DFT results

Within LAK, Mg4VN4 (P-43m) (ferromagnetic) is found to have a cell volume per atom of 12 A^3/atom.